monoclinic LaTiO₃(001) (C2/m, no. 12), slab thickness = 11.7 Å by PBEsol+DMFT => largest paramagnetic-state d-shell local moment at long times 0.127 Bohr magnetons, largest unscreened (instantaneous) d-shell local moment 1.251 Bohr magnetons
W2V2S5Te3 (Pm) by PBEsol+DMFT => largest paramagnetic-state d-shell local moment at long times 0.442 Bohr magnetons, largest unscreened (instantaneous) d-shell local moment 1.884 Bohr magnetons
cubic YMn₃Ga₄O₁₂ (Im3̄, no. 204) by PBEsol+DMFT (remark: not the ground state) => largest paramagnetic-state d-shell local moment at long times 3.957 Bohr magnetons, largest unscreened (instantaneous) d-shell local moment 4.034 Bohr magnetons
cubic V₃P (Pm3̄n, no. 223) by PBEsol+DMFT => largest paramagnetic-state d-shell local moment at long times 0.149 Bohr magnetons, largest unscreened (instantaneous) d-shell local moment 1.845 Bohr magnetons
Sr4MoAlO8 (Cmmm) by PBEsol+DMFT => largest paramagnetic-state d-shell local moment at long times 0.838 Bohr magnetons, largest unscreened (instantaneous) d-shell local moment 1.634 Bohr magnetons
hexagonal Mn₃Cu₄Ge₂(101̄0) (P6̄2m, no. 189), slab thickness = 6.0 Å by PBEsol+DMFT => largest paramagnetic-state d-shell local moment at long times 3.757 Bohr magnetons, largest unscreened (instantaneous) d-shell local moment 3.857 Bohr magnetons
tetragonal CoGaGe (P4/nmm, no. 129) by PBEsol+DMFT => largest paramagnetic-state d-shell local moment at long times 0.290 Bohr magnetons, largest unscreened (instantaneous) d-shell local moment 1.377 Bohr magnetons, mass enhancement factor 1.476
tetragonal Mn₆ZnGeN₂ (P4/mmm, no. 123), cobalt replacing zinc (Co_Zn), 1 in every 4 substituted by PBEsol+DMFT => largest paramagnetic-state d-shell local moment at long times 3.180 Bohr magnetons, largest unscreened (instantaneous) d-shell local moment 3.429 Bohr magnetons
monoclinic FeBi₂HfO₆(010) (P2₁/c, no. 14), slab thickness = 6.0 Å by PBEsol+DMFT => largest paramagnetic-state d-shell local moment at long times 4.728 Bohr magnetons, largest unscreened (instantaneous) d-shell local moment 4.755 Bohr magnetons
triclinic Cu₃Nb₂O₈ (P1̄, no. 2) by PBEsol+DMFT (remark: not the ground state) => largest paramagnetic-state d-shell local moment at long times 0.907 Bohr magnetons, largest unscreened (instantaneous) d-shell local moment 0.970 Bohr magnetons
gamma2-Mn5Al8 (R3m) by PBEsol+DMFT => largest paramagnetic-state d-shell local moment at long times 2.327 Bohr magnetons, largest unscreened (instantaneous) d-shell local moment 2.857 Bohr magnetons
monoclinic ScTi₅Co₆ (C2/m, no. 12) by PBEsol+DMFT => largest paramagnetic-state d-shell local moment at long times 0.449 Bohr magnetons, largest unscreened (instantaneous) d-shell local moment 1.624 Bohr magnetons
D03-ordered Fe₃Al, gallium replacing iron (Ga_Fe) (next to 8 Fe), 8.33% Ga substitution by PBEsol+DMFT => largest paramagnetic-state d-shell local moment at long times 2.324 Bohr magnetons, largest unscreened (instantaneous) d-shell local moment 2.620 Bohr magnetons
monoclinic Hf₅TiN₆ (P2/m, no. 10), carbon replacing nitrogen (C_N) (site 4 of 4), 1 in every 12 substituted by PBEsol+DMFT => largest paramagnetic-state d-shell local moment at long times 0.161 Bohr magnetons, largest unscreened (instantaneous) d-shell local moment 1.448 Bohr magnetons
rhombohedral CrNbCN(112̄0) (R3m, no. 160), slab thickness = 7.6 Å by PBEsol+DMFT => largest paramagnetic-state d-shell local moment at long times 1.906 Bohr magnetons, largest unscreened (instantaneous) d-shell local moment 2.490 Bohr magnetons
D03 Fe₃Ge, platinum replacing iron (Pt_Fe) (next to 8 Fe), 4.17% Pt substitution by PBEsol+DMFT => largest paramagnetic-state d-shell local moment at long times 2.351 Bohr magnetons, largest unscreened (instantaneous) d-shell local moment 2.611 Bohr magnetons